First-principles data

FePd2PtNi4 (Pmmm, #47) by HSE06 -> net moment 1.02 μB per atom
LaMnCuP2 (F222, #22) by PBEsol -> net moment 0.34 μB per atom
MnRhO4 (P21, #4) by LDA -> net moment 0.37 μB per atom
MnZrF6 (manganese hexafluorozirconate) (R-3, #148) by LDA -> net moment 0.62 μB per atom
CuNiCl3I (P1, #1) by r2SCAN (remark: not the ground state) -> net moment 0.50 μB per atom
CsCl-type cobalt monosilicide, opposite spins on successive (110) layers by WC -> net moment 0.00 μB per atom
W2MoVTe8 (P3m1, #156) by r2SCAN+rVV10 -> net moment 0.08 μB per atom
Mn2GeI6 (P-31m, #162) by vdW-DF-C09 -> net moment 1.11 μB per atom
Ta2VO6 (P42/mnm), +1% biaxial strain in the (001) plane by r2SCANh (remark: not the ground state) -> net moment 0.33 μB per atom
RaSrCaFeO6 (F-43m) by PBEsol -> net moment 0.40 μB per atom
SrCuMnGe2 (I-4m2), +2% uniaxial strain along [001] by PBEsol -> net moment 0.65 μB per atom
Cs2UI6 (P-3m1) by PBEsol+U -> net moment 0.22 μB per atom
Ti3Cu4 (I4/mmm, #139) by MS-B86bl -> net moment 0.06 μB per atom
BaYbFe4O7 (I-4, #82) by HSE06 (remark: 4f moments left out) -> net moment 1.38 μB per atom
Fe3Co3PdNi5 (Pmm2, #25), at 4 GPa by SOGGA -> net moment 1.38 μB per atom
Fe5Ir (Amm2, #38) by PBEsol (remark: doubtful) -> net moment 0.04 μB per atom
KRuBi2O6 (R3, #146), biaxial ε∥ = -1.2%, (0001) plane by LDA -> net moment 0.05 μB per atom
Cr2Pd3Pt5 (Pm), spins alternating (001) planes by OFR2 -> net moment 0.00 μB per atom
Pt7Ni5 (Pmm2, #25), biaxial ε∥ = +1%, (010) plane by PBEsol -> net moment 0.45 μB per atom
MgLa2FeO6 (C2/m, #12) by HSE06 -> net moment 0.20 μB per atom
LiHfCoGe (F-43m, #216), in the LiHfIrGe lattice by PBEsol -> net moment 0.00 μB per atom
LaNi2S4 (I41/a), spins ferromagnetic by optB88-vdW -> net moment 0.13 μB per atom
MgCrH6 (R-3) by PBEsol+SOC -> net moment 0.25 μB per atom
CrPd3Au (C2/c, #15), ferromagnetic configuration by r2SCAN-L -> net moment 0.72 μB per atom